DFT results

Crystal & Symmetry & System & Method & Result \\
\hline
rhombohedral InAl$_3$P$_2$Sb$_2$ & R3m & ε$_{biax}$ = +1% in the (0001) plane & DFT (PBEsol) & total energy per atom referenced to zero strain 2.052 meV atom⁻¹; average in-plane normal stress (+ tensile, − compressive) 1.266 GPa \\
tetragonal Al$_3$PAs$_2$ & I$\bar{4}$m2 & +2% equibiaxial strain in (001), other strain components zero & SG4 & total energy per atom referenced to zero strain 9.048 meV atom⁻¹; average in-plane normal stress (+ tensile, − compressive) 3.237 GPa \\
InPS3Se & P1 & +3% uniaxial strain along [001] & DFT (PBEsol) & total energy per atom referenced to zero strain 2.033 meV atom⁻¹; uniaxial stress σ (positive in tension) 0.867 GPa \\
monoclinic In$_2$GaAlP$_4$ & Cm & -3.6% equibiaxial strain in (100), other strain components zero & DFT (LDA) & total energy per atom referenced to zero strain 38.65 meV atom⁻¹; average in-plane normal stress (+ tensile, − compressive) -8.129 GPa \\